| formula | symmetry | case | functional | phonon frequency below which 50% of the heat is carried for a grain size of 100 nm [cm^-1] | phonon frequency below which 90% of the heat is carried for a grain size of 100 nm [cm^-1] |
|---|---|---|---|---|---|
| cubic Ru2HfSi | Fm-3m | at a temperature of 600 K | r2SCAN | 124 | 221 |
| rhombohedral boron monosulfide | - | at a temperature of 600 K | r²SCAN+rVV10 | 190 | 326 |
| rhombohedral Zn2FeRh3O8 | R-3m | at a temperature of 600 K | r²SCAN+U | 92 | 221 |
| monoclinic Cu2Al2Te3Se | C2 | at a temperature of 300 K | r²SCAN+rVV10 | 48 | 104 |
| rhombohedral MgMnO2 | R-3m | at a temperature of 300 K | r²SCAN+U | 165 | 358 |
| Cu2ZnSiSe4 | I-4 | at 300 K | r2SCAN | 45 | 92 |
| monoclinic Rb2Tl2PdO6 | C2/m | at a temperature of 600 K | r2SCAN | 52 | 225 |
| MoTe2 | P-6m2 | at 300 K | r²SCAN+rVV10 | 63 | 101 |
| Sr3MgIrO6 | R-3c | at 600 K | r2SCAN | 76 | 306 |
| monoclinic Ba2Si3O8 (dibarium trisilicate) | P21/c | at a temperature of 600 K | r2SCAN | 66 | 630 |
| hexagonal Ba3Rh2MoO9 | P63/mmc | at a temperature of 300 K | r2SCAN | 85 | 238 |
| triclinic NbP2S6 | P1 | at a temperature of 300 K | r²SCAN+rVV10 | 53 | 104 |